Simulation summary

With hybrid DFT (HSE06), we obtain for Cs2 Cu1 Te4 Tl1 V1 in Pna2₁, #33 a calculated band gap of 1.27 eV.
Calculations on K1 Lu1 O2 in R3̄m, #166 with hybrid DFT (HSE06) yield a calculated band gap of 5.45 eV.
Calculations on B4 MgSe with hybrid DFT (HSE06) yield a calculated least direct gap of 3.68 eV and a calculated band gap with spin-orbit coupling of 3.56 eV. Experiment gives MgSe (zinc blende, F-43m) a band gap of 4.05 eV (300 K). Experiment gives MgSe (zincblende, F-43m) a band gap of 4.0 eV.
Calculations on C1 N1 Ta2 in P6̄m2, #187 with G₀W₀@r2SCAN yield a lifetime of electrons at 2 eV by G0W0 of 7.8 fs, an inelastic mean free path of electrons at 2 eV by G0W0 of 4.5 nm, an inelastic mean free path of electrons at 5 eV by G0W0 of 1.5 nm, a lifetime of holes at 2 eV by G0W0 of 5.1 fs and an inelastic mean free path of holes at 2 eV by G0W0 of 1.3 nm.
Calculations on Al4 As2 S3 in Cc, #9 with an optimally tuned hybrid (PBE-based) yield a tuned share of exact exchange at short range of 38.0 % and a spread of the Wannier function that it's tuned on of 1.98 Å².
With DFT (r2SCAN), we obtain for Zn3As2 in C2/c a formation energy of -0.18 eV per atom. Experiment gives Zn3As2 (tetragonal) a formation enthalpy of -134.7 kJ/mol (298 K).
Calculations on Ag2 Hg1 S4 Sn1 in I4̄2m, #121 with r2SCAN+rVV10 yield a density of 5.66 g/cm³, an energy above competing phases of 21 meV/atom and a cohesive energy of 3.15 eV/atom. Experimentally, Ag2 Hg1 S4 Sn1 (orthorhombic) has a density of 5.774 g/cm³ (calculated from lattice parameters, X-ray).
Calculations on F2 In1 Nb1 O2 in Pca2₁, #29 with r2SCAN+rVV10 yield a density of 4.99 g/cm³, an energy above competing phases of 49 meV/atom and a cohesive energy of 5.47 eV/atom.